First-principles data

Ti₂Gd₂O₇ pyrochlore, Sc_Ti defect, 1 in every 8 substituted
functional: r²SCAN
total spin moment per cell: 55 μ_B
maximum site-projected spin moment: 6.744 μ_B

Cs2SiH6 [Fm-3m], Al substituting for Si, 1 in 8
functional: r2SCAN+D3(BJ)
total spin moment per cell: 1 μ_B
maximum site-projected spin moment: 0.113 μ_B

Ga₄CaO₇ [C2/c], Cu_Ga defect (site 2 of 2), 1 in every 8 substituted
functional: AM05+U
total spin moment per cell: 2 μ_B
maximum site-projected spin moment: 0.897 μ_B

α-CdP₂, Sc_Cd defect, 1 in every 16 substituted
functional: PBEsol
total spin moment per cell: 1 μ_B
maximum site-projected spin moment: 0.321 μ_B

ordered Mg₀.₇₅Cd₀.₂₅O [Cmmm], N_O defect (next to 1 Cd and 5 Mg), 1 in every 16 substituted
functional: LDA
total spin moment per cell: 1 μ_B
maximum site-projected spin moment: 0.482 μ_B

NbNaO₃ (phase Q), neutral Vac_O defect (site 2 of 4), 40-site supercell
functional: HSE06
remark: doubtful
total spin moment per cell: 0.000 μ_B

CrHfCN [Cm], Fe substituting for Cr, 1 in 8
functional: r2SCAN+rVV10
remark: doubtful: the moment doesn't fit the electron count, so bands are partly filled on this k-mesh
total spin moment per cell: 1.685 μ_B
maximum site-projected spin moment: 3.395 μ_B

BaSiO₃ [P2₁2₁2₁], Ga_Si defect, 1 in every 8 substituted
functional: MS0
total spin moment per cell: 1 μ_B
maximum site-projected spin moment: 0.653 μ_B

Sn₅Si₇ [Pmm2], neutral Vac_Si defect (site 4 of 7), 24-site supercell
functional: LDA
total spin moment per cell: 0.000 μ_B
maximum site-projected spin moment: 0.000 μ_B

BiSrBaAt [R3m], neutral Vac_Sr defect, 28-site supercell
functional: BEEF-vdW
total spin moment per cell: 2 μ_B
maximum site-projected spin moment: 0.210 μ_B

spinel Mg₂GeO₄, Br_O defect, 1 in every 32 substituted
functional: r²SCAN
total spin moment per cell: 1 μ_B
maximum site-projected spin moment: 0.141 μ_B

NiMg₂Br₆ [C2/m], Cl_Br defect (next to 2 Mg and 1 Ni), 1 in every 18 substituted
functional: r²SCAN
total spin moment per cell: 6 μ_B
maximum site-projected spin moment: 1.565 μ_B